Calculated properties

According to B2GP-PLYP-D3(BJ)//ωB97X-D3(BJ), the gas-phase dissociative ionization e⁻ + TeMe(OtBu) → TeMe + OtBu⁺ (rearranged) + 2 e⁻ (remark: not checked against measurements) has a thermochemical reaction threshold ΔE(0 K) of 8.05 eV.
At the ωB97M-V/C-PCM//B3LYP-D4 level, the aqueous H2O2 etch step on an oxidized Nb nitride surface (cluster NbO(OH)2-NHNbO(OH)2, Nb-N bond broken, O-O bond kept) (3 extra explicit H2O, [etchant] = 1 M, incoming ligand coordinates to the metal first) (remark: this method missed its lab check; in ωB97M-V/SMD it lies below a neighboring minimum, so is no barrier from that side; includes the metal's uptake of water; the metal may hold too few waters; forms with a further bridge, which can be much lower, were left out) shows a ΔG of TS1 for Nb-O bond formation at 25 °C with respect to the separate reactants of -93.0 kJ mol⁻¹.
At the HSE06 level, carbon substituting for aluminum complexed with carbon substituting for oxygen in corundum (Al2O3) (energetically preferred configuration in each charge state) (remark: not checked against measurements) shows a shift of the defect formation energy on -1.5% hydrostatic volume change, q = -3, Fermi level pinned at the valence band maximum of 366 meV, a shift of the defect formation energy on +1.5% hydrostatic volume change, q = -3, Fermi level pinned at the valence band maximum of -376 meV, a formation energy at -2% (001) biaxial strain relative to the unstrained crystal, charge state -3, Fermi level at the valence band maximum of 637 meV, a formation energy at +2% (001) biaxial strain relative to the unstrained crystal, charge state -3, Fermi level at the valence band maximum of -1364 meV, a formation enthalpy change of the defect in charge state -3 with uniaxial loading along [100] to -1% strain, preferred orientation, Fermi energy at the valence-band edge of 30 meV and a formation enthalpy change of the defect in charge state -3 with uniaxial loading along [100] to +1% strain, preferred orientation, Fermi energy at the valence-band edge of -302 meV.
At the r2SCAN level, tetragonal MoSi2(110) ∥ Ti(0001) coincidence interface with Cu on an Si site (solute on the most open Si site, 0.71 nm² per solute atom, 4:9 surface-cell match, 0.1° rotation, Ti strain 2.8% and 2.5%) (remark: not checked against measurements; an idealized interface, with no sites tried inside the Ti; a lower structure may exist; a lower, rearranged form isn't counted) shows a segregation energy relative to a substitutional site in bulk MoSi2 (negative = favorable segregation) of 0.39 eV.